DFT results

rhombohedral bismuth telluride, platinum at the bismuth position by HSE → minimum Pt–Te interatomic distance in charge state +1 2.69 angstrom, displacement of Pt from the lattice site in charge state +1 0.34 angstrom, minimum Pt–Te interatomic distance in charge state -1 2.65 angstrom, displacement of Pt from the lattice site in charge state -1 0.25 angstrom